DFT results

initially bare β-Si3N4(10-10) after 3.0 substitutions per nm², each of 3 O for 2 N, simulation cell with a 1.32 nm² cross-section parallel to the surface by r2SCAN+rVV10 (remark: a rebuilt layer, which a real surface needn't reach; this coverage is unstable against its neighbours, or a lower structure was missed) => number of back bonds broken in the simulation cell 3
zinc oxide, Fe atom occupying a Zn lattice site (Fe_Zn), RTA at 300 K, q = +1, S = 5/2, n_def = 1×10²⁰ cm⁻³, without phonon–carrier scattering by r2SCAN + T-matrix and Boltzmann transport (remark: this method missed its lab check on dopants that give free carriers; the defect's scattering is probably a little low; leaves out scattering by the defect's spin or reorientation) => phonon frequency at 50% cumulative lattice thermal conductivity 2.2 THz, phonon mean free path Λ corresponding to a normalized cumulative thermal conductivity of 50% 120 nm
Ru in place of one Mo atom 3.0 Å below the Mo(100) surface by r2SCAN+rVV10 on rescaled rev-vdW-DF2 geometries (remark: the same calculation in rev-vdW-DF2 missed its lab check on pure metals) => E_sub (Ru replacing Mo, solid Ru and Mo as references) 0.60 eV, segregation energy E_seg with respect to the same type of site at a depth of 4.6 Å (negative if this site is favoured) 0.20 eV
IrAl in Pm-3m, free-standing 0.45 nm thick (100) film, 3 atomic layers, both faces Al-terminated by r2SCAN (remark: this method missed its lab check on elements' work functions) => work function 4.41 eV
Hf single atom on suspended monolayer h-BN with a single V_B defect, transition state for permeation through the layer by r2SCAN+rVV10 => distance from the sheet's mid-plane 0.41 Å, QB(Hf) 1.86 e, Hf magnetic moment (Hirshfeld) 0.79 μ_B, total magnetisation 1 μ_B, minimum Hf–N distance 1.94 Å, minimum Hf–B distance 2.69 Å
one Ag adatom on pristine θ-TaN(0001) with Ta termination by rev-vdW-DF2 => shortest distance to an Ta atom at the transition state of the lowest-barrier hop 2.73 Å, saddle-point height over the outermost atom of the clean surface, lowest-energy hopping path 2.26 Å, net Bader charge at the saddle point of the lowest-energy hopping path -0.32 e, magnitude of the adatom's Hirshfeld spin moment at the transition state of the lowest-barrier hop 0.00 μ_B
low-density non-crystalline InGaZnO4 (mass density 4.75 g/cm³), O atom (bonded to 2 In and 1 Ga; 3.85 Å from the defect) at an O vacancy (charge +2; the missing O was bonded to 2 In and 1 Zn; nearest metals In at 2.5 Å, Zn at 2.6 Å, In at 2.7 Å, Ga at 3.3 Å and Ga at 3.6 Å) by LAK on r2SCAN geometries (remark: such values missed their lab check; a learned potential made the glass; the structure isn't a minimum in HSE06; includes a lasting rearrangement of the glass) => NQCC C_Q for ¹⁷O 3.89 MHz
gas-phase reaction W(NEtMe)6 → WH(NEtMe)5 + MeN=CHMe by r2SCAN-D4//PBE0-D3(BJ) (remark: not checked against measurements) => 298 K reaction enthalpy 118.6 kJ mol⁻¹
V-for-Mo substitution in freestanding monolayer 2H-MoS2 by HSE06 => preferred charge state when the Fermi level lies at the middle of the band gap -1 e, most positive stable charge state 0.00 e, q_min (stable charge states) -1 e
Si (Fd-3m) with Bi on 3.12% of the Si sites (1.5×10²¹ cm⁻³), periodic array of neutral dopants, at the undoped r2SCAN lattice, no spin-orbit coupling by LAK on r2SCAN geometries (remark: not checked against measurements) => root-mean-square matrix element for electron scattering by dopants, multiplied by the cell volume, at wavevector transfer 1.15 Å⁻¹ and 0.13 eV from the band edge 61 eV Å³
gas-phase dissociative ionization e⁻ + YCl2(NHMe) → YCl2⁺ + NHMe + 2 e⁻ by r2SCAN-D4//ωB97X-D3(BJ) (remark: not checked against measurements) => thermodynamic threshold energy at 0 K 10.36 eV
P42/nmc-phase Hf0.5Zr0.5O2 whose cation sites are 6.25% Zn and whose O sites are 3.12% vacant, the vacancies compensating the dopant, stress-free, Hf15Zr15Zn2O62 SQS supercell, one configuration by r2SCAN+rVV10 => effective coordination number of zinc 4.3, average first-shell bond length of Zn 2.025 Å, effective coordination number of hafnium 6.5, average first-shell bond length of Hf 2.128 Å, effective coordination number of zirconium 6.8, average first-shell bond length of Zr 2.155 Å
amorphous mixed oxide of indium, gallium and zinc in the atomic proportions 2:2:1, H atom (neighbours Ga at 1.67 Å (which has 4 O), Zn at 1.68 Å (4 O); nearest O at 2.42 and 2.63 Å) at interstitial H (charge -1; as H on metal; nearest metals Ga at 1.7 Å, Zn at 1.7 Å, In at 3.0 Å, Ga at 3.0 Å and In at 3.2 Å) by HSE06 on r2SCAN geometries (remark: such values missed their lab check, which had only other elements; a learned potential made the glass; usually not the lowest form at this charge; includes a lasting rearrangement of the glass) => C_Q (e²qQ/h) of ²H 0.065 MHz, quadrupolar asymmetry parameter ηQ 0.52
free-standing Hf0.5Zr0.5O2 slab (parent phase: polar orthorhombic Pca21, orientation: (010), cation layers: 6), polar c axis, alternating Hf/Zr planes, 2 × (O → NH) per 27 Å² surface cell on each side by r2SCAN+rVV10 (remark: not checked against measurements) => mean metal–ligand bond distance ⟨d⟩ in metal layer 1 numbered from the surface and averaged over the two faces 2.101 Å, mean metal–ligand bond distance ⟨d⟩ in metal layer 2 numbered from the surface and averaged over the two faces 2.147 Å, mean metal–ligand bond distance ⟨d⟩ in metal layer 3 numbered from the surface and averaged over the two faces 2.144 Å
formation of SiOC(CF3)(CHC(CF3)(O))* and CH3* from Si(CH3)(OC(CF3)(CHC(CF3)(O)))* on the (111) surface of iridium by rev-vdW-DF2 (remark: not checked against measurements) => reaction energy with each species adsorbed separately 0.73 eV
protonolysis reaction SiH2Cl2(g) + HI(g) → SiH2ClI(g) + HCl(g) by r2SCAN-D4//ωB97X-D3(BJ) (remark: the same calculation in ωB97M-V missed its lab check on activation energies) => 298 K activation enthalpy for the singlet channel measured from the separated-reactant asymptote 137.3 kJ mol⁻¹
the reaction Co(acac)2(g) + 2/3 Si3H8(g) → CoSi2(s) + 3 C2H2(g) + 4 CO(g) + 20/3 H2(g), acac: acetylacetonate by RPBE//rev-vdW-DF2 (remark: this method missed its lab check, putting depositions too far uphill) => ZPE-uncorrected reaction energy (electronic energies only) 10.04 eV, ΔrG at 200 °C, pi = 1 bar for every gas 0.64 eV, ΔrG at 300 °C, pi = 1 bar for every gas -1.01 eV, ΔrG at 400 °C, pi = 1 bar for every gas -2.67 eV
O-deficient, Ga-doped monoclinic Hf0.5Zr0.5O2 (P21/c), 12.5% of cation sites holding Ga and 3.12% of O sites empty for charge neutrality, Hf14Zr14Ga4O62 SQS supercell, one configuration, matched to the polar phase's (111) plane at +2% biaxial strain, own lowest-energy orientation by PBEsol (remark: not checked against measurements) => direction-averaged clamped-strain static permittivity 20.3, out-of-plane static permittivity at fixed strain, long axis about 55° and twofold axis about 55° from the film normal, with the normal inside the obtuse monoclinic angle 20.8, ε∞ (mean) 5.16, lowest principal static κ at fixed strain 18.1, median principal value of the static relative permittivity tensor, constant strain 21.1, ε_max^S (static, largest principal value) 21.7
zinc-blende SiGe in F-43m, interstitial B, an ordered alloy, net spin 1 μB at charge 0 and 0 μB at charge -1, in a metastable form at charge 0 by HSE06 (remark: one charge is never the lowest (negative U); the carrier changes its orbital on the way; from an extrapolated curve; such barriers missed their lab check, and real ones can be far lower) => ΔEb for electron capture, q = 0 (classical, from potential energy curves along the configuration coordinate) 0.07 eV
gas-phase reaction Si(CH3)3(OH) → Si(CH3)2(OH) + CH3 by r2SCAN-D4//PBE0-D3(BJ) (remark: not checked against measurements) => ΔHr(T = 298 K) 360.0 kJ mol⁻¹
the aqueous cleavage of the Si-Si bond of Si(OH)3-SiH2BH3⁻ (a cluster model of boron-doped silicon) by HF, 3 further explicit waters, etchant at 1 mol/L, associative path by PBE0-D3(BJ)/SMD//B3LYP-D4 (remark: this method missed its lab check) => Δ‡G at 25 °C (greatest increase from the reactants or any preceding local minimum) 167.0 kJ mol⁻¹, per-bond log10 TST rate (rate in s⁻¹) for 1 M etchant at T = 25 °C -16.5
Ni 3-atom cluster supported on TiN(111) with a complete NH layer occupying the next layer of N sites, lowest-energy flat-lying configuration by r2SCAN+rVV10 (remark: an idealized termination) => shortest intracluster Ni–Ni distance 2.47 Å, minimum distance to surface N atoms 1.89 Å, net Bader charge of the cluster 1.22 e, net spin magnetization of the cluster by Hirshfeld partitioning 1.5 μ_B, metal–support adhesion energy of the whole cluster, with the free cluster held in its adsorbed shape (positive if bound) 6.16 eV
O-deficient orthorhombic Pca2_1 Hf0.25Zr0.75O2 with uncompensated vacancies on 3.12% of the O sites, stress-free, Zr24Hf8O62 SQS supercell, one configuration by LDA (remark: not checked against measurements) => direction-averaged clamped-strain static permittivity 23.7, ε∞ (mean) 5.98, low-frequency dielectric constant along [100], the long axis, at constant strain 21.2, low-frequency dielectric constant along [010], clamped cell 25.8, static dielectric constant parallel to the polarization axis c at constant strain 24.2
monoclinic hafnium oxide in P21/c, Hf vacancy next to the O vacancy (V_Hf–V_O), charge -3, spin 1/2, on the O site with 3 Hf at a mean 2.08 Å, about C1 symmetry, nucleus: O with 2 Hf at 1.93 Å, 3.74 Å from the atom with the most spin by r2SCAN on HSE06 geometries (remark: in a test radical the isotropic part was over 25% off the all-electron value) => isotropic part of the ¹⁷O hyperfine tensor -6.62 MHz, electron–nuclear dipolar coupling constant T for ¹⁷O (A∥ = A_iso + 2T) -1.41 MHz
the gas-phase reaction [YF3]2 → 2 YF3 by r2SCAN-D4//PBE0-D3(BJ) (remark: not checked against measurements) => enthalpy change of dissociation at 298 K 251.2 kJ mol⁻¹
a single Cl adatom on bare tetragonal W2N(001), of the β-Mo2N type by r2SCAN+rVV10 (remark: this method missed its lab check on barriers; the slab's magnetism may be an artefact; the surface is metastable, as it has a lower form) => adatom migration barrier for hopping in the most favorable direction 0.160 eV
(0001)-oriented α-Al2O3 with a hydroxylated surface, 15.3 bridge-bonded OH per nm², reaction O-SiMe2(NMe2)* + H2O → O-SiMe2(OH)* + HNMe2 (co-reactant's ligand exchange; following O-H* + SiMe2(NMe2)2 → O-SiMe2(NMe2)* + HNMe2; the grafted Si is bonded to one O of the surface), cell cross-section 1.37 nm² parallel to the surface by ωB97M-V//r2SCAN+rVV10 (remark: r2SCAN+rVV10 missed its lab check on barriers) => activation barrier from the adsorbed state 1.69 eV, ΔETS with reactants at infinite separation as reference 1.07 eV, activation energy of the reverse reaction starting from the adsorbed products 1.93 eV
clean Co(0001), reaction MoCl5 → MoCl5* (between the inhibitors) at a full inhibitor layer of acetic acid (bound by AcOH → C2H3O2* + ½ H2; 6.8 per nm²), less one molecule per cell,, A = 1.47 nm², P = 10 Pa by transition-state theory on optB88-vdW//r2SCAN+rVV10 (remark: not checked against measurements; from a constrained structure, not a true saddle; other bonds change too; the inhibitors move aside, over an unknown barrier; the top may be a constrained point on the way into the layer; with estimated vibrations) => lg(k_rev/s⁻¹), T = 400 °C 6.3
one Ga adatom on free-standing monolayer 1H-MoS2 with one Mo replaced by Nb by r2SCAN+rVV10 (remark: this method missed its lab check) => −ΔE_ads at the most stable site, relative to the free atom 3.33 eV, ETS − E_free atom for penetration through the sheet 2.83 eV, E_f at the lowest-energy site (μ_Ga = bulk Ga) -0.30 eV, E_f of the penetration transition state (μ_Ga = bulk Ga) 5.86 eV, most favourable site energy, adatom on the perfect sheet taken as zero -1.92 eV, transition-state energy for passing through the sheet, relative to an adatom on the pristine sheet 4.25 eV
the gas-phase dissociative electron attachment e⁻ + AlH2(iPr) → AlH(iPr) + H⁻ by CCSD(T)//ωB97X-D3(BJ) (remark: not checked against measurements) => thermodynamic threshold energy at 0 K 2.86 eV
rearranged MnOBr2⁺ → MnBr2⁺ + O (gas phase) by ωB97M-V//ωB97X-D3(BJ) (remark: not checked against measurements; unsure, as CCSD(T) disagrees; spin-contaminated) => ΔE of dissociation at 0 K 2.71 eV
the gas-phase reaction AsH2(tBu) → AsH + isobutane by transition-state theory on CCSD(T)//PBE0-D3(BJ) (remark: not checked against measurements; the products need a change of spin) => log10 of the high-pressure-limit rate constant in s⁻¹ at 200 °C -9.1, log10 of the high-pressure-limit rate constant in s⁻¹ at 300 °C -5.1, log10 of the high-pressure-limit rate constant in s⁻¹ at 400 °C -2.3